Compound  Space group  System  Theory  Remark  Result
the gas-phase protolysis MnCp2 + CH3CH2OH → Mn(CH3CH2O)Cp + CpH  -  -  transition-state theory with Eckart tunneling on ωB97M-V//ωB97X-D3(BJ)  this method missed its lab check on rates; a ground state's spin is unsure  log10(k∞/k_coll) at 100 °C -9.7; log10(k∞/k_coll) at 200 °C -8.8; log10(k∞/k_coll) at 300 °C -8.2; log10(k∞/k_coll) at 400 °C -7.8
a 6-atom Zn cluster on hydroxylated monoclinic HfO2(-111), with 2.3 terminal OH and 2.3 bridging OH per nm²  -  unreacted with the surface  PBEsol  the same calculation in r2SCAN+rVV10 missed its lab check; the flat form may be barely stable, or a saddle; the flat form isn't level  energy of the heaped or upright form relative to the flat-lying form -0.47 eV
ordered Hf0.5Zr0.5O2  Pc  W_Hf-La_Zr complex, polar orthorhombic phase, Hf and Zr in alternate (001) planes, charge 0, spin 1/2, about C1 symmetry, nucleus: La with 8 O at 2.29 to 2.89 Å, part of the defect, 3.74 Å from the atom with the most spin  HSE06  -  integrated spin magnetization in the atom's Voronoi volume 0.000 electrons
NH2 on Rh(211) in the presence of preadsorbed acac (1.7 ligands/nm²)  -  1.78 nm² cell, acac: acetylacetonate  rev-vdW-DF2  -  Bader charge on the adsorbate (net) -0.25 e; Δφ on adsorption -0.15 eV; highest harmonic vibrational frequency of the adsorbate 3447 cm⁻¹
ZnSe (F-43m) with Sb on 6.25% of the Se sites (1.4×10²¹ cm⁻³)  -  periodic array of neutral dopants, at the undoped r2SCAN lattice, no spin-orbit coupling  r2SCAN  not checked against measurements; its carriers are neither clearly free nor bound; the valence band edge is ill-defined  energy shift upon doping of the lowest component of the split valence band maximum -0.364 eV; weight of the lowest split VBM level in the spectral function 37 %; doping-induced shift of the second-lowest sublevel of the split valence band edge 0.520 eV; VBM spectral weight (second split component from the bottom) 60 %
amorphous gallium zinc oxide with an atomic Ga:Zn ratio of 2:1  -  Ga atom (bonded to 4 O; 3.74 Å from the defect) at an O vacancy with one H 2.5 Å away (charge -1; as H on metal; the missing O was bonded to 2 Ga and 2 Zn; the metals nearest to the vacant site are Zn at 1.6 Å, Ga at 2.1 Å, Ga at 2.2 Å, Zn at 2.4 Å and Ga at 3.6 Å)  LAK on r2SCAN geometries  such values missed their lab check; a learned potential made the glass; metals trap two of the electrons; the sign means little, as η is near 1  ⁷¹Ga C_Q 13.8 MHz
gas-phase reaction Ru(C2H5)Cp(CO)2 + Si(O)(OSiH3)2 → Ru(OSi(OSiH3)2(CH2CH3))Cp(CO)2  -  second reactant: a molecular model of a silanone, which is an Si=O; surface modeled: silica  PBE0-D3(BJ)//ωB97X-D3(BJ)  not checked against measurements  singlet TS enthalpy at 298 K with respect to the isolated reactants (step 2 of 2) -100.6 kJ mol⁻¹
amorphous multicomponent oxide with In, Ga and Zn cations in a mole ratio of 2:1:2  -  O atom (neighbours Ga at 1.82 Å (which has 4 O), Ga at 1.87 Å (4 O), Zn at 2.01 Å (5 O)), defect-free, quenched sample 5, 1 eV broadening, energy scale calibrated to ZnO's measured peak  r2SCAN with half a core hole  such values missed their lab check; a learned potential made the glass  O K-edge XANES onset energy at σ = 0.25 Mb 532.78 eV; E_centroid (O K-edge XAS, 528–548 eV) 539.08 eV; oxygen K-edge absorption peak energy (1st of 2 peaks) 535.5 eV; O K-edge XAS peak position (peak 2 of 2) 544.3 eV